{"compound": "InAlTe2", "space_group": "I4/mcm", "system": "initially I4/mcm", "method": "vdW-DF-cx", "remark": "doubtful: it includes the strain energy of another functional's geometry", "enthalpy of formation [eV per atom]": -0.4}
{"compound": "NdPd2Pb2", "space_group": "I4/mmm", "method": "PET-OMat-S (machine-learned potential)", "remark": "not the ground state", "enthalpy of formation [eV per atom]": -0.4}
{"compound": "Sc2SiSe", "space_group": "R-3m", "method": "HSE", "enthalpy of formation [eV per atom]": -1.3}
{"compound": "Pd8Al", "space_group": "I4/mmm", "method": "MACE-MPA-0 (machine-learned potential)", "enthalpy of formation [eV per atom]": -0.3}
{"compound": "Au2Mg3", "space_group": "R-3m", "method": "SOGGA11", "remark": "doubtful: it includes the strain energy of another functional's geometry", "enthalpy of formation [eV per atom]": -0.3}
{"compound": "KCdPS4", "space_group": "I-4", "method": "GGA-PBEsol", "enthalpy of formation [eV per atom]": -0.6}
{"compound": "Fe5PtNi6", "space_group": "Immm", "method": "WC", "remark": "doubtful: it includes the strain energy of another functional's geometry", "enthalpy of formation [eV per atom]": -0.1}
{"compound": "TiTaFeCo", "space_group": "F-43m", "method": "GGA-PBEsol", "enthalpy of formation [eV per atom]": -0.3}
{"compound": "CaPb2Te3", "space_group": "C2/c", "method": "GGA-PBEsol", "enthalpy of formation [eV per atom]": -0.8}
{"compound": "ZnCuSn2O6", "space_group": "R3", "method": "r²SCAN", "enthalpy of formation [eV per atom]": -1.5}
{"compound": "CsSiH", "space_group": "P21/m", "method": "GGA-PBEsol", "enthalpy of formation [eV per atom]": -0.1}
{"compound": "BaSnS3", "space_group": "Cmcm", "method": "PET-MAD-S 1.6 (machine-learned potential)", "enthalpy of formation [eV per atom]": -1.3}
{"compound": "Zr3Ga4", "space_group": "Immm", "method": "SG4", "enthalpy of formation [eV per atom]": -0.7}
{"compound": "Pd3B2", "space_group": "Imma", "method": "MACE-MPA-0 (machine-learned potential)", "enthalpy of formation [eV per atom]": 0.0}
{"compound": "vacancy-ordered double perovskite cesium tin(IV) iodide", "method": "optB88-vdW", "remark": "doubtful: it includes the strain energy of another functional's geometry", "enthalpy of formation [eV per atom]": -1.3}
{"compound": "TiNbAu8", "space_group": "P4/m", "method": "MACE-MPA-0 (machine-learned potential)", "enthalpy of formation [eV per atom]": -0.1}
{"compound": "CsRbCd2Bi2", "space_group": "P4mm", "method": "PET-MAD-S 1.6 (machine-learned potential)", "enthalpy of formation [eV per atom]": -0.4}
{"compound": "Cu2MoO4", "space_group": "Fd-3m", "method": "RPA@r2SCAN", "enthalpy of formation [eV per atom]": -1.2}
{"compound": "Ti3Ge", "space_group": "Pm-3n", "method": "AM05", "enthalpy of formation [eV per atom]": -0.5}
{"compound": "MgLi2SiTe4", "space_group": "I-42m", "method": "HSE", "enthalpy of formation [eV per atom]": -0.7}
{"compound": "Zr2CoPd3Ge3", "space_group": "Amm2", "method": "SOGGA", "remark": "doubtful: it includes the strain energy of another functional's geometry", "enthalpy of formation [eV per atom]": -0.7}
{"compound": "IrRu6", "space_group": "R-3m", "method": "GAM", "remark": "doubtful: it includes the strain energy of another functional's geometry", "enthalpy of formation [eV per atom]": 0.1}
{"compound": "UCo5Si3", "space_group": "P4/mmm", "method": "PET-OMat-S (machine-learned potential)", "enthalpy of formation [eV per atom]": -0.4}
{"compound": "Ru4NiSi5", "space_group": "C2/m", "method": "SevenNet-l3i5 (machine-learned potential)", "enthalpy of formation [eV per atom]": -0.6}